DFT results

Calculations on the (11-20) surface of Al2B2P3As (P3m1, trigonal) (5.3 Å thick) with PBEsol yield an IP of 5.0 eV. With LDA, we obtain for the (1 0 0) surface of InGaSSe (Pmn2_1, orthorhombic) (7.7 Å thick) an IP of 5.8 eV. With PBEsol, we obtain for the (1 0 0) surface of Cd2SeTe (P4/nmm, tetragonal) (8.3 Å thick) an IP of 4.7 eV. With HSE06, we obtain for the (0 1 0) surface of KCN (Cc, monoclinic) (4.4 Å thick) an IP of 7.6 eV. Calculations on the (1 0 0) surface of Ga5P4Sb (I-4, tetragonal) (17.6 Å thick) with LDA yield an IP of 4.9 eV. Calculations on the (1 0 0) surface of tetragonal CsAgCl2 (9.9 Å thick) with r2SCAN+D3(BJ) yield an IP of 5.6 eV. Calculations on the (11-20) surface of RbHgBiBr6 (P312) (3.7 Å film) with HSE06 yield an IP of 6.9 eV. Calculations on the (0 1 0) surface of Ba2HgAsSb (P2_1/m, monoclinic) (9.4 Å thick) with r2SCAN+SOC yield an IP of 3.9 eV. Calculations on the (0 1 0) surface of MgCdSSe (Pmc2_1, orthorhombic) (7.2 Å thick) with PBEsol+D3 yield an IP of 6.0 eV. With PBEsol, we obtain for a slab model of the (100) surface of CaAl2Te4 (film thickness ~12 Å, plane indexed on the ordered lattice, S replacing the outermost Te atoms) an IP of 5.7 eV. Calculations on the (0 0 1) surface of BaZnSe2 (Pnma, orthorhombic) (22.8 Å thick) with r2SCAN yield an IP of 5.1 eV. Calculations on the (11-20) surface of SrZn2F6 (P-31m, trigonal) (8.0 Å thick) with optB88-vdW yield an IP of 8.1 eV.